[r²SCAN] amorphous indium gallium oxide with an atomic In:Ga ratio of 1:5, Ga atom (bonded to 5 O; to 4 O without the defect; 3.80 Å from the defect) at an O vacancy (charge +2; the missing O was bonded to 3 Ga; nearest metals Ga at 2.1 Å, Ga at 2.3 Å, Ga at 2.7 Å, Ga at 2.7 Å and Ga at 3.8 Å) (remark: not checked against measurements; a learned potential made the glass; without the cell's charged background, about 0.2 eV higher per unit of positive charge; with the core hole its sign may differ): initial-state gallium 1s core-electron binding energy minus its mean value in the film without defects = 0.14 eV, Ga 1s BE shift (initial state only, same atom, defective minus pristine) = -0.25 eV
[r²SCAN] amorphous gallium zinc oxide with an atomic Ga:Zn ratio of 5:1, Ga atom (bonded to 5 O; 1.99 Å from the defect) at an O vacancy with two H 2.7 and 4.2 Å away (charge +2; as one H on metal and a hydroxyl; the missing O was bonded to 3 Ga; the metals nearest to the vacant site are Ga at 2.0 Å, Ga at 2.1 Å, Ga at 2.4 Å, Ga at 2.8 Å and Ga at 3.4 Å) (remark: not checked against measurements; a learned potential made the glass; without the cell's charged background, about 0.2 eV higher per unit of positive charge; with the core hole its sign may differ): initial-state gallium 1s core-electron binding energy minus its mean value in the film without defects = 0.62 eV, Ga 1s BE shift (initial state only, same atom, defective minus pristine) = 0.75 eV